First-principles data

Pd<sub>6</sub>Au<sub>2</sub>Zn<sub>3</sub>Cd (space group I4mm) by DFT-r2SCAN (remark: without LO-TO splitting) => maximum zone-center phonon frequency (no LO-TO splitting) 215 cm^-1
LiAgAl<sub>2</sub>Se<sub>3</sub>Te (space group P1) by DFT-PBEsol => orientationally averaged electronic relative permittivity ε<sub>r</sub>,∞ 6.564, long-wavelength refractive index n<sub>∞</sub> averaged over polarisation directions 2.562